PBEsol + dilute-defect thermodynamics predicts that an added Sc atom in ScAl (Pm-3m) (having taken the site of one Al, which it pushed off) (remark: not checked against measurements; may not be converged with the cell's size; may depend on the cell's size; it's magnetic in only some functionals) has an effective formation energy at low temperature (stoichiometric crystal) of 4.20 eV.